DFT results

DFT (PBEsol) run on MnRhCu₆ in Fmmm finished: density of states within about 0.2 eV of the Fermi energy = 0.473 states/eV per atom, spin polarisation near the Fermi level = -29.25 %, maximum atom-resolved spin moment = 3.599 μ_B
DFT (PBEsol) run on MgSnAs2 in Cm (remark: doubtful: it relaxed to a cell whose proportions differ from the given one's by over 8%) finished: density of states within about 0.2 eV of the Fermi energy = 0.097 states/eV per atom